Pd2Si5GeP4 [P1] was studied in HISS, where its CBM effective mass equals 0.21 mₑ. the (112̄0) trigonal BaBeHP surface [P3m1] (thickness t = 6.0 Å) was studied in vdW-DF3-opt1, where its electron affinity (EA) equals 2.7 eV. Pb_Ga (site 3 of 7) in rhombohedral As₄Ga₇P₂Sb [R3m] (1 out of 21) was studied in GGA-PBEsol (remark: doubtful: it relaxed to a cell whose proportions differ from the given one's by over 8%), where its substitutional energy equals 1.8 eV. Neutral Oᵢ in cubic Cs₃FO₄S [P4̄3m] (supercell size: 36 atoms) was studied in optPBE-vdW, where its net spin magnetization integrated over the cell equals 2 μ_B. A neutral Mo-on-Te antisite (site 2 of 4) in MoTe2 [P-6m2] (48-atom cell) was studied in HSE, where its calculated HOMO-LUMO gap equals 0.000 eV. orthorhombic Ag₂Pd₅Ta [Fmmm] was studied in r²SCAN, where its lattice constant a equals 5.643 Å, its cell parameter along the b axis equals 5.644 Å, its lattice parameter c equals 15.73 Å, its calculated density equals 12.31 g/cc, its mean distance to the closest neighbouring atom equals 2.752 Å and its mean bond length at the Ta site for 12-fold coordination equals 2.759 Å. the (010) barytocalcite BaC₂CaO₆ surface (thickness t = 5.2 Å) was studied in r2SCAN+D3(BJ)-ATM (remark: doubtful: it includes the strain energy of another functional's geometry), where its surface energy γ equals 0.9 J m⁻². Within HSE, Zr2NiGeSi [C2/m] is found to have a formation energy from the elements of -1.0 eV atom⁻¹. trigonal Ba₃O₉Ru₂Sc [P3̄m1] was studied in r²SCAN, where its DOS within ~0.4 eV of E_F equals 0.476 states/eV per atom and its largest single-site spin moment (m_max) equals 1.465 μ_B. Within rev-vdW-DF2, orthorhombic MgMoO₆Te [P2₁2₁2] is found to have a calculated band gap of 2.9 eV. the (010) monoclinic Fe₂Nb₂O₇ surface [C2/m] (thickness t = 8.1 Å) was studied in r²SCAN, where its surface energy γ equals 0.5 J m⁻². Within HSE06+D3(BJ), a sheet of Hf3PtS4Te4 [P2/m] (1 layer) is found to have a workfunction of 4.9 eV.